{"formula": "α-cristobalite GeO₂", "case": "biaxial ε∥ = -0.5%, (100) plane", "xc": "MACE-MPA-0 (machine-learned potential)", "E(ε) − E(0) [meV atom⁻¹]": 0.120, "average in-plane stress (σxx + σyy)/2 (tensile > 0) [GPa]": -0.238}
{"formula": "Cs₂AuCdI", "sg": "P4/nmm, #129", "case": "at 6 GPa", "xc": "rMS-RPBEl", "average volume per atom [Å³/atom]": 34.1}